Simulation summary

r2SCAN+rVV10 predicts that ZrSeF2 [P-1] has a density ρ of 5.00 g/cm³, an energy relative to the most stable decomposition products of 44 meV/atom and a cohesive energy of the solid of 5.71 eV atom⁻¹. r2SCAN predicts that Zr2Ta2Mn3 [P6/mmm] has a density ρ of 9.73 g/cm³, an energy relative to the most stable decomposition products of 23 meV/atom, a cohesive energy of the solid of 5.37 eV atom⁻¹ and a density of states at the Fermi level of 0.64 per eV per atom. r2SCAN predicts that Mn2Al2Sn3Si2 [I4/mmm] (non-spin-polarized) has a density ρ of 5.92 g/cm³, a cohesive energy of the solid of 3.71 eV atom⁻¹ and a density of states at the Fermi level of 0.457 per eV per atom. r2SCAN+U predicts that Ru6W4O27 [C2/m] has a density ρ of 3.81 g/cm³, an energy relative to the most stable decomposition products of 181 meV/atom and a density of states at the Fermi level of 0.12 per eV per atom. r2SCAN+rVV10 predicts that PtC (platinum carbide) [P3] has a density ρ of 14.07 g/cm³, an energy relative to the most stable decomposition products of 71 meV/atom, a cohesive energy of the solid of 6.84 eV atom⁻¹ and a density of states at the Fermi level of 0.85 per eV per atom. r2SCAN gives ZnAl2S4 (zinc thioaluminate) [Cmc2_1] a density ρ of 2.53 g/cm³, an energy relative to the most stable decomposition products of 92 meV/atom and a cohesive energy of the solid of 4.04 eV atom⁻¹. Experiment gives ZnAl2S4 (β', P63mc) a density of 2.63 g/cm³ (298 K). r2SCAN gives Ba2RuO6 [P-3m1] a density ρ of 6.19 g/cm³, an energy relative to the most stable decomposition products of 81 meV/atom and a cohesive energy of the solid of 4.90 eV atom⁻¹. r2SCAN gives Sc3Sn4B [P-31m] a density ρ of 5.63 g/cm³, an energy relative to the most stable decomposition products of 276 meV/atom, a cohesive energy of the solid of 4.25 eV atom⁻¹ and a density of states at the Fermi level of 0.59 per eV per atom. r2SCAN predicts that InSi3N5 [P2_1] has a density ρ of 4.29 g/cm³, an energy relative to the most stable decomposition products of 97 meV/atom and a cohesive energy of the solid of 5.41 eV atom⁻¹. r2SCAN predicts that Ti3Co3GaGe2 [P-62m] has a density ρ of 7.16 g/cm³, an energy relative to the most stable decomposition products of 30 meV/atom, a cohesive energy of the solid of 4.85 eV atom⁻¹ and a density of states at the Fermi level of 0.20 per eV per atom. r2SCAN gives BaSc2Sn3 [P-1] a density ρ of 5.44 g/cm³, an energy relative to the most stable decomposition products of 53 meV/atom, a cohesive energy of the solid of 4.01 eV atom⁻¹ and a density of states at the Fermi level of 0.38 per eV per atom. r2SCAN gives LaCd2 [P6/mmm] a density ρ of 7.53 g/cm³, an energy relative to the most stable decomposition products of -41 meV/atom, a cohesive energy of the solid of 2.44 eV atom⁻¹ and a density of states at the Fermi level of 0.69 per eV per atom. r2SCAN+rVV10 predicts that BaPtCd [F-43m] has a density ρ of 8.26 g/cm³, an energy relative to the most stable decomposition products of 196 meV/atom, a cohesive energy of the solid of 3.72 eV atom⁻¹ and a density of states at the Fermi level of 0.46 per eV per atom. PBEsol gives Hf4VC3S2 [P-3m1] a density ρ of 10.75 g/cm³, an energy relative to the most stable decomposition products of 110 meV/atom and a density of states at the Fermi level of 0.28 per eV per atom. r2SCAN+rVV10 gives LaMnFeCrN4 [Pmm2] a density ρ of 6.80 g/cm³, an energy relative to the most stable decomposition products of 109 meV/atom, a cohesive energy of the solid of 5.27 eV atom⁻¹ and a density of states at the Fermi level of 0.28 per eV per atom. r2SCAN+U predicts that tavorite-type lithium nickel fluorosulfate has a density ρ of 3.47 g/cm³ and an energy relative to the most stable decomposition products of 1 meV/atom.